Calculated properties

compound; symmetry; method; mass that the first step gives off as O2 [%]
V2Si4O11; #2; r2SCAN+U; 4.1
LiVSiO4; Cmcm; r2SCAN+U; 5.3